crystal, symmetry, functional, result
Ni1 Sb4 Sn1 Ti10, I422, r²SCAN, L* value 72; color coordinate a* 3; CIE 1976 b* coordinate 1; CIELAB chroma 3
Cs5 P1 Te1, P4/mmm, r²SCAN+rVV10, ab-plane effective electron mass 0.39 mₑ; electron effective mass along [001] 0.36 mₑ